crystal & symmetry & functional & electron effective mass along [100] [m_e] & electron effective mass me* along the b direction [m_e] & c-axis electron effective mass [m_e] \\
\hline
Ag2GeSiTe4 & Fmm2 & r2SCAN+rVV10 & 0.15 & 0.29 & 0.38 \\